DFT results

Ga3 Ru1 (001) (space group No. 136) (top layer half a layer of Ga, then RuGa, from the bulk band edges) was studied in HSE06, where its conduction band minimum below the vacuum level equals 3.67 eV.